Relaxed structures from a DFT study of a Ge vacancy near the interface of pseudomorphic Ge on Si(001)

They can include metastable forms and reference structures, such as a clean host or a free molecule. Learned potentials proposed many of the starting structures, and made any amorphous part.

A periodic cell (Ge239Si240), relaxed in HSE06:
479
Lattice="12.174 12.174 0 -12.174 12.174 0 0 0 33.8162" pbc="T T T"
Ge -0.61 1.826 0.7
Ge 3.042 3.04 0.7
Ge -1.828 5.479 0.706
Ge 1.822 6.694 0.699
Ge -6.696 7.913 0.708
Ge 5.478 7.913 0.701
Ge -3.047 9.131 0.706
Ge 9.133 9.132 0.699
Ge 0.606 10.35 0.699
Ge -7.915 11.558 0.702
Ge 4.258 11.57 0.699
Ge -4.26 12.778 0.702
Ge 7.913 12.786 0.7
Ge -0.609 14 0.692
Ge 3.041 15.223 0.702
Ge -5.477 16.43 0.699
Ge 6.696 16.442 0.702
Ge -1.825 17.651 0.699
Ge 1.828 18.87 0.706
Ge 0.609 22.522 0.706
Ge 0.002 0.004 2.169
Ge -1.221 3.648 2.169
Ge 2.431 4.867 2.163
Ge -6.089 6.089 2.176
Ge -2.442 7.304 2.172
Ge 1.213 8.522 2.162
Ge -7.304 9.738 2.176
Ge 4.868 9.744 2.161
Ge -3.653 10.955 2.176
Ge 8.524 10.96 2.163
Ge -0.008 12.178 2.16
Ge -8.527 13.384 2.162
Ge 3.649 13.397 2.165
Ge -4.868 14.604 2.165
Ge 7.308 14.617 2.162
Ge -1.211 15.823 2.16
Ge 2.434 17.046 2.176
Ge -6.087 18.257 2.161
Ge -2.432 19.478 2.162
Ge 1.223 20.696 2.172
Ge 0.607 4.254 3.627
Ge 4.258 5.476 3.618
Ge -4.264 6.693 3.641
Ge -0.613 7.917 3.626
Ge -9.129 9.134 3.641
Ge 3.039 9.135 3.618
Ge -5.477 10.344 3.64
Ge 6.697 10.351 3.618
Ge -1.822 11.563 3.635
Ge 10.348 11.572 3.627
Ge -10.348 12.785 3.635
Ge 1.813 12.796 3.618
Ge -6.699 13.986 3.616
Ge 5.48 14.015 3.616
Ge -3.032 15.204 3.618
Ge 9.129 15.215 3.635
Ge 0.603 16.438 3.635
Ge 4.258 17.657 3.64
Ge -4.258 18.866 3.618
Ge -0.606 20.084 3.626
Ge 1.216 2.436 5.102
Ge -3.654 4.864 5.102
Ge -0.009 6.084 5.077
Ge 3.656 7.308 5.073
Ge -4.868 8.519 5.108
Ge 7.299 8.519 5.073
Ge -1.21 9.738 5.1
Ge -9.739 10.962 5.102
Ge 2.42 10.969 5.067
Ge -6.09 12.173 5.097
Ge 6.096 12.191 5.067
Ge -2.429 13.388 5.099
Ge 9.739 13.39 5.101
Ge 1.211 14.612 5.099
Ge -7.315 15.81 5.067
Ge 4.871 15.827 5.097
Ge -3.639 17.032 5.067
Ge -0.009 18.262 5.1
Ge 3.649 19.482 5.108
Ge -1.21 21.917 5.077
Ge 1.821 6.699 6.524
Ge 5.478 7.913 6.539
Ge 4.252 11.6 6.499
Ge -5.471 16.401 6.499
Ge -3.04 21.302 6.524
Ge -0.61 1.826 6.568
Ge 3.048 3.054 6.559
Ge -1.822 5.479 6.558
Ge -6.697 7.913 6.574
Ge -3.034 9.13 6.567
Ge 0.621 10.352 6.561
Ge -7.915 11.577 6.569
Ge -4.261 12.78 6.558
Ge 7.907 12.773 6.559
Ge -0.61 14 6.574
Ge 3.041 15.22 6.558
Ge 6.696 16.424 6.569
Ge -1.841 17.648 6.561
Ge 1.815 18.87 6.567
Ge 0.603 22.522 6.558
Ge 4.856 9.785 7.945
Ge -6.074 18.216 7.945
Ge -1.201 3.664 8.028
Ge 2.44 4.9 8.003
Ge -6.076 6.082 8.031
Ge -2.411 7.305 8.028
Ge 1.239 8.511 8.004
Ge -7.317 9.745 8.031
Ge 8.515 10.927 8.003
Ge -3.654 10.958 8.025
Ge 0.011 12.171 8.036
Ge 12.156 12.163 8.028
Ge -8.53 13.406 8.034
Ge 3.658 13.389 8.012
Ge -4.877 14.611 8.013
Ge 7.311 14.594 8.034
Ge -1.23 15.83 8.036
Ge 2.435 17.042 8.025
Ge -2.458 19.489 8.004
Ge 1.192 20.696 8.028
Ge 4.281 5.535 9.445
Ge 3.095 9.103 9.444
Ge 6.674 10.292 9.445
Ge -4.314 18.898 9.444
Ge -3.028 3.046 9.486
Ge 0.638 4.284 9.485
Ge -4.243 6.707 9.488
Ge -0.574 7.928 9.486
Ge -5.488 10.368 9.489
Ge 10.317 11.543 9.485
Ge -1.833 11.581 9.489
Ge -10.365 12.78 9.486
Ge 1.857 12.754 9.496
Ge -6.703 14.041 9.495
Ge 5.484 13.959 9.495
Ge -3.076 15.247 9.496
Ge 0.614 16.42 9.489
Ge 4.269 17.633 9.489
Ge -0.645 20.072 9.486
Ge 3.024 21.293 9.488
Ge 1.222 2.445 10.945
Ge -3.565 4.901 10.945
Ge 0.2 6.162 10.95
Ge 4.148 7.473 10.921
Ge 6.807 8.354 10.921
Ge -4.869 8.538 10.944
Ge -1.206 9.756 10.946
Ge -9.828 10.926 10.945
Ge 2.48 10.898 10.939
Ge 6.092 12.099 10.939
Ge -6.132 12.197 10.947
Ge -2.46 13.416 10.946
Ge 9.733 13.382 10.945
Ge 1.241 14.585 10.946
Ge 4.913 15.804 10.947
Ge -7.31 15.902 10.939
Ge -3.699 17.103 10.939
Ge -0.013 18.245 10.946
Ge 3.65 19.462 10.944
Ge -1.419 21.838 10.95
Ge -0.61 1.826 12.399
Ge 3.05 3.071 12.4
Ge -1.7 5.546 12.393
Ge 2.145 6.806 12.37
Ge -6.696 7.913 12.4
Ge 8.81 9.021 12.37
Ge -3.054 9.194 12.402
Ge 0.635 10.341 12.402
Ge 4.371 11.243 12.428
Ge -7.976 11.558 12.398
Ge 7.905 12.756 12.401
Ge -4.329 12.913 12.408
Ge -0.609 14 12.401
Ge 3.111 15.088 12.408
Ge 6.757 16.443 12.398
Ge -5.589 16.758 12.428
Ge -1.854 17.66 12.402
Ge 1.835 18.807 12.402
Ge 0.481 22.455 12.393
Ge -1.195 3.676 13.854
Ge 2.491 4.917 13.861
Ge -6.071 6.085 13.855
Ge 5.918 6.588 13.882
Ge -2.415 7.35 13.852
Ge 1.291 8.526 13.861
Ge 5.037 9.239 13.883
Ge -7.322 9.741 13.855
Ge 8.464 10.91 13.861
Ge -3.685 11.047 13.855
Ge 0.008 12.169 13.855
Ge 12.15 12.151 13.854
Ge 3.728 13.188 13.85
Ge -8.538 13.404 13.855
Ge 7.32 14.597 13.855
Ge -4.947 14.813 13.85
Ge -1.227 15.832 13.855
Ge 2.466 16.954 13.855
Ge -2.51 19.475 13.861
Ge 1.196 20.651 13.852
Ge -3.029 3.05 15.31
Ge 0.636 4.291 15.303
Ge -4.242 6.704 15.309
Ge -0.57 7.92 15.303
Ge -5.491 10.367 15.311
Ge 10.319 11.536 15.303
Ge -1.83 11.582 15.312
Ge -10.364 12.777 15.31
Ge 1.847 12.753 15.314
Ge -6.711 14.036 15.313
Ge 5.492 13.965 15.313
Ge -3.066 15.247 15.314
Ge 0.611 16.419 15.312
Ge 4.272 17.634 15.311
Ge -0.649 20.081 15.303
Ge 3.023 21.296 15.309
Ge 4.285 5.532 15.354
Ge 3.097 9.107 15.355
Ge 6.67 10.295 15.354
Ge -4.316 18.893 15.355
Ge 1.22 2.446 16.767
Ge -3.651 4.871 16.778
Ge 0 6.093 16.788
Ge -4.866 8.533 16.769
Ge -1.205 9.746 16.767
Ge 2.46 10.949 16.797
Ge -9.742 10.956 16.778
Ge -6.089 12.198 16.774
Ge 6.078 12.152 16.797
Ge -2.446 13.408 16.773
Ge 9.735 13.381 16.767
Ge 1.228 14.593 16.773
Ge -7.297 15.849 16.797
Ge 4.87 15.803 16.774
Ge -3.679 17.052 16.797
Ge -0.014 18.255 16.767
Ge 3.647 19.468 16.769
Ge -1.219 21.908 16.788
Ge 3.612 7.293 16.859
Ge 7.343 8.534 16.859
Si -0.609 1.826 18.171
Si 3.038 3.056 18.186
Si -1.829 5.478 18.186
Si 1.794 6.689 18.239
Si -6.696 7.913 18.171
Si 5.478 7.914 18.215
Si -3.035 9.132 18.175
Si 0.615 10.343 18.187
Si -7.914 11.576 18.178
Si 4.262 11.569 18.216
Si -4.262 12.788 18.186
Si 7.917 12.771 18.186
Si -0.609 14 18.177
Si 3.043 15.213 18.186
Si -5.481 16.432 18.216
Si 6.695 16.425 18.178
Si -1.834 17.658 18.187
Si 1.816 18.869 18.175
Si -3.013 21.312 18.239
Si 0.61 22.523 18.186
Si 0.002 0.006 19.535
Si -1.221 3.647 19.535
Si -2.438 7.306 19.537
Si -7.302 9.742 19.527
Si -3.648 10.957 19.532
Si 0 12.174 19.534
Si -8.523 13.399 19.536
Si 7.304 14.602 19.536
Si -1.219 15.827 19.534
Si 2.429 17.044 19.532
Si 6.083 18.258 19.527
Si 1.219 20.695 19.537
Si 2.423 4.86 19.564
Si 6.085 6.088 19.563
Si 1.201 8.528 19.564
Si 4.87 9.739 19.563
Si 8.532 10.967 19.564
Si 3.649 13.398 19.554
Si -4.868 14.603 19.554
Si -2.42 19.473 19.565
Si 0.597 4.251 20.911
Si 4.256 5.475 20.913
Si -4.266 6.695 20.891
Si -0.623 7.916 20.912
Si -9.127 9.132 20.891
Si 3.038 9.133 20.913
Si -5.477 10.347 20.89
Si 6.699 10.352 20.913
Si -1.825 11.565 20.896
Si 10.358 11.576 20.911
Si -10.348 12.786 20.896
Si 1.82 12.785 20.903
Si -6.7 13.998 20.903
Si 5.481 14.003 20.903
Si -3.039 15.216 20.903
Si 9.129 15.215 20.896
Si 0.607 16.436 20.896
Si 4.258 17.654 20.89
Si -4.257 18.868 20.913
Si -0.596 20.085 20.912
Si 1.213 2.429 22.265
Si -3.655 4.87 22.251
Si -0.007 6.085 22.261
Si 3.647 7.304 22.266
Si -4.872 8.521 22.251
Si 7.308 8.523 22.266
Si -1.226 9.743 22.264
Si -9.738 10.957 22.251
Si 2.43 10.961 22.264
Si -6.088 12.17 22.254
Si 6.087 12.178 22.265
Si -2.432 13.39 22.258
Si 9.742 13.398 22.265
Si 1.214 14.611 22.258
Si -7.306 15.823 22.265
Si 4.869 15.831 22.254
Si -3.649 17.04 22.264
Si 0.007 18.258 22.264
Si 3.653 19.48 22.251
Si -1.212 21.916 22.261
Si -0.609 1.826 23.625
Si 3.041 3.041 23.619
Si -1.832 5.478 23.616
Si 1.82 6.694 23.619
Si -6.696 7.913 23.611
Si 5.478 7.914 23.618
Si -3.051 9.132 23.616
Si 9.135 9.133 23.619
Si 0.604 10.349 23.619
Si -7.914 11.563 23.612
Si 4.259 11.568 23.619
Si -4.262 12.782 23.612
Si 7.914 12.786 23.619
Si -0.609 14 23.617
Si 3.043 15.219 23.612
Si -5.478 16.433 23.619
Si 6.695 16.438 23.612
Si -1.823 17.652 23.619
Si 1.832 18.869 23.616
Si 0.613 22.523 23.616
Si 0 -0.002 24.977
Si -1.219 3.655 24.977
Si 2.432 4.869 24.975
Si -6.087 6.089 24.97
Si 6.087 6.087 24.974
Si -2.439 7.305 24.972
Si 1.214 8.522 24.974
Si -7.306 9.738 24.97
Si 4.868 9.74 24.974
Si -3.657 10.958 24.973
Si 8.523 10.958 24.975
Si -0.002 12.175 24.976
Si -8.522 13.388 24.973
Si 3.651 13.394 24.974
Si -4.87 14.606 24.974
Si 7.304 14.612 24.973
Si -1.217 15.826 24.976
Si 2.438 17.043 24.973
Si -2.433 19.479 24.974
Si 1.22 20.695 24.972
Si -3.045 3.045 26.332
Si 0.607 4.262 26.333
Si 4.259 5.479 26.331
Si -4.263 6.697 26.33
Si -0.612 7.914 26.33
Si -9.13 9.13 26.33
Si 3.042 9.131 26.33
Si -5.482 10.349 26.33
Si 6.696 10.348 26.331
Si -1.829 11.566 26.33
Si 10.348 11.564 26.333
Si -10.348 12.782 26.332
Si 1.826 12.784 26.331
Si -6.697 13.999 26.33
Si 5.478 14.002 26.33
Si -3.044 15.217 26.331
Si 0.61 16.435 26.33
Si 4.263 17.652 26.33
Si -4.261 18.87 26.33
Si -0.607 20.087 26.33
Si 1.217 2.435 27.688
Si -3.653 4.872 27.688
Si -0.002 6.089 27.689
Si 3.651 7.305 27.688
Si -4.872 8.523 27.687
Si 7.304 8.522 27.688
Si -1.22 9.74 27.687
Si -9.739 10.955 27.688
Si 2.434 10.957 27.688
Si -6.09 12.174 27.688
Si 6.087 12.175 27.687
Si -2.436 13.391 27.688
Si 9.738 13.392 27.688
Si 1.218 14.61 27.688
Si -7.306 15.826 27.687
Si 4.871 15.827 27.688
Si -3.653 17.044 27.688
Si 0.001 18.261 27.687
Si 3.653 19.478 27.687
Si -1.217 21.912 27.689
Si -0.61 1.826 29.045
Si 3.042 3.044 29.046
Si -1.828 5.48 29.045
Si 1.825 6.697 29.046
Si -6.696 7.913 29.045
Si 5.478 7.913 29.045
Si -3.046 9.132 29.044
Si 9.13 9.13 29.046
Si 0.607 10.348 29.044
Si -7.915 11.565 29.046
Si 4.261 11.566 29.044
Si -4.263 12.782 29.045
Si 7.913 12.783 29.046
Si -0.609 14 29.044
Si 3.044 15.219 29.045
Si -5.48 16.435 29.044
Si 6.696 16.436 29.046
Si -1.826 17.652 29.044
Si 1.827 18.869 29.044
Si 0.609 22.521 29.045
Si 0 0 30.401
Si -1.219 3.653 30.401
Si 2.433 4.87 30.402
Si -6.087 6.088 30.403
Si 6.086 6.087 30.402
Si -2.437 7.307 30.401
Si 1.216 8.523 30.403
Si -7.306 9.738 30.403
Si 4.869 9.74 30.402
Si -3.655 10.956 30.402
Si 8.521 10.956 30.402
Si -0.001 12.174 30.401
Si -8.523 13.391 30.403
Si 3.653 13.392 30.401
Si -4.872 14.609 30.401
Si 7.304 14.61 30.403
Si -1.218 15.826 30.401
Si 2.436 17.044 30.402
Si -2.435 19.478 30.403
Si 1.218 20.694 30.401
Si -3.044 3.046 31.761
Si 0.607 4.261 31.76
Si 4.26 5.478 31.761
Si -4.261 6.699 31.761
Si -0.612 7.914 31.761
Si 3.042 9.131 31.76
Si -5.48 10.347 31.761
Si 6.695 10.349 31.761
Si -1.828 11.565 31.759
Si 10.348 11.565 31.76
Si -10.349 12.781 31.761
Si 1.827 12.783 31.757
Si -6.697 13.998 31.761
Si 5.478 14.003 31.761
Si -3.046 15.217 31.757
Si 0.609 16.436 31.759
Si 4.261 17.654 31.761
Si -4.261 18.87 31.76
Si -0.607 20.087 31.761
Si 3.042 21.302 31.761
Si 1.216 2.435 33.111
Si -3.652 4.873 33.113
Si -0.004 6.087 33.113
Si 3.651 7.304 33.113
Si -4.872 8.523 33.116
Si 7.304 8.523 33.113
Si -1.221 9.74 33.114
Si -9.741 10.953 33.113
Si 2.433 10.958 33.111
Si -6.088 12.171 33.114
Si 6.086 12.177 33.112
Si -2.438 13.391 33.109
Si 9.739 13.392 33.111
Si 1.219 14.61 33.109
Si -7.305 15.824 33.112
Si 4.869 15.829 33.114
Si -3.652 17.042 33.111
Si 0.002 18.261 33.114
Si 3.653 19.478 33.116
Si -1.215 21.914 33.113
